DFT results

## gaseous GeI2
PBE0-D3(BJ) results
r(Ge-I) between the central atom and the ligand: 2.554 Å
intrinsic atomic orbital partial charge on the central germanium: 0.28 e
Bader partial charge on the Ge centre: 0.77 e